Calculated properties

formula & space group & case & theory & remark & ΔH$_f$ [eV per atom] \\
\hline
Na$_2$PtS$_2$ & Immm & - & GAM & - & -0.71 \\
Co$_3$Ni$_3$Cu$_4$ & P3m1 & - & DFT (PBEsol) & - & 0.02 \\
HfCo$_6$Zn$_5$ & Cmmm & - & BEEF-vdW & doubtful: it includes the strain energy of another functional's geometry & -0.04 \\
Hf2TaGe2 & P4/mbm & - & optB86b-vdW & doubtful: it includes the strain energy of another functional's geometry & -0.65 \\
Ag3Cu2Al3 & R3m & - & hybrid DFT (HSE06) & doubtful: it includes the strain energy of another functional's geometry & 0.02 \\
Mg$_4$Se$_2$IBr$_3$ & Cm & - & r2SCAN+D3(BJ) & - & -1.66 \\
Fe$_2$Ga$_2$S$_5$ & P6$_3$/mmc & 2D sheet, 1 layer & rVV10 & not the ground state & -0.51 \\
ZrNb$_2$Te$_6$ & C2/m & 2D sheet, 1 layer & optB86b-vdW & doubtful: it includes the strain energy of another functional's geometry & -0.45 \\
PtSnTe & Pca21 & - & PET-OMAD-S (machine-learned potential) & - & -0.53 \\
HfNb2Pd15Si3 & Cmmm & - & hybrid DFT (HSE06) & doubtful: it includes the strain energy of another functional's geometry & -0.74 \\
In$_4$AlN$_5$ & I-4m2 & - & PBEsol+D3(BJ) & doubtful: it includes the strain energy of another functional's geometry & -0.33 \\
ScLaSe$_3$ & P2$_1$/m & - & OFR2 & doubtful: it includes the strain energy of another functional's geometry & -1.94 \\
Sb$_2$Te$_5$ & C2/m & 2D sheet, 1 layer & MS-PBEl & doubtful: it includes the strain energy of another functional's geometry & -0.01 \\
Ca4Co4SiGeN2 & C2/m & - & DFT (PBEsol) & - & -0.68 \\
Zn5Cd3S2Se4Te2 & Cm & - & MACE-MPA-0 (machine-learned potential) & - & -0.60 \\
TiWB$_2$ & Amm2 & - & DFT (PBEsol) & - & -0.85 \\
TaVPd$_{10}$ & C2/m & - & BEEF-vdW & - & -0.28 \\
AgBO2 & I-42d & - & revTPSS & doubtful: it includes the strain energy of another functional's geometry & -1.37 \\
K3NbSe2Te2 & Fmm2 & - & r2SCAN+D3(BJ) & - & -1.14 \\
Zr$_4$Ti$_2$NbBi & Amm2 & - & hybrid DFT (HSE06) & - & -0.05 \\
Rb$_6$TeSe$_5$ & P31m & - & PBEsol+D3(BJ) & doubtful: it includes the strain energy of another functional's geometry & -0.88 \\
HCoOCl & P6$_3$mc & - & r2SCAN+rVV10 & doubtful: it includes the strain energy of another functional's geometry & -1.10 \\
NbS$_2$H & R3m & - & PET-MAD-S 1.6 (machine-learned potential) & doubtful: it includes the strain energy of another functional's geometry & -0.92 \\
LaRhP & P63/mmc & - & DFT (r2SCAN) & - & -1.39 \\
Hf$_4$InGaN$_2$ & P-6m2 & - & hybrid DFT (HSE06) & doubtful: it includes the strain energy of another functional's geometry & -1.13 \\
Ni$_3$Ag$_6$Sb$_2$ & C2/m & - & AM05 & doubtful: it includes the strain energy of another functional's geometry & 0.11 \\
V$_3$Cr$_4$ & R3m & - & DFT (r2SCAN) & - & 0.08 \\
Ta$_2$VFe & P4/mmm & - & PET-OMat-S (machine-learned potential) & - & -0.12 \\
La$_4$PtSeTeS & Imma & - & PET-MAD-S 1.6 (machine-learned potential) & - & -1.89 \\
LaLuO3 & R-3 & - & DFT (r2SCAN) & - & -3.77 \\
Ba$_8$CaSe$_3$Te$_6$ & P31m & - & rev-vdW-DF2 & doubtful: it includes the strain energy of another functional's geometry & -1.90 \\
Ga$_3$Al$_2$N$_3$As$_2$ & Cm & - & DFT (PBEsol) & - & -0.46 \\